DFT results

With DFT (PBEsol), we obtain for randomly distributed substitutional Al on W sites in wolfram (space group Im-3m) (12.0 defects per 100 lattice sites) a theoretical density of 17.8 g/cc and a volume change relative to the perfect crystal with the same number of lattice sites (uncertainty at least 0.5 percentage points) of -0.8 %.